Compound, System, Theory, Remark, Result
perovskite-structured GdScO3, "(110) film at -2% biaxial strain, space group Pnma, pseudocubic axes a ≤ b", PBEsol on r²SCAN+rVV10 geometries, not checked against measurements, mean Born dynamical charge of oxygen in the a direction -2.71 e; mean Born effective charge Z*_bb of O -2.71 e; mean cc component of the Born effective charge tensor of O -2.50 e
N_O substitutional defect near the Al2O3/Al0.25Ga0.75N(0001) interface, "2.8 Å into the amorphous Al2O3 from interface 1, the Ga face, (0001), of Al0.25Ga0.75N against Al2O3, at a site bonded to 4 Al", hybrid DFT (HSE06), one site in one model; the glass itself may hold the carrier; this method missed its lab check; includes rebonding, configuration-coordinate difference ΔQ between the +3 and +2 charge states 5.7 amu^½ Å